Computed values

DFT-r2SCAN run on Mg2AgAuO4 (Cmmm) (remark: doubtful: two programs disagree under PBEsol) finished: energy of mixing from MgAgO2 and MgAuO2 in the Cmmm structure = 10.46 meV/atom